Computed values

Calculations on a (100) slab of IrO4Ti (space group Cmmm) (6.4 Å film) with MACE-MPA-0 (machine-learned potential) yield a surface energy of 0.92 J m⁻².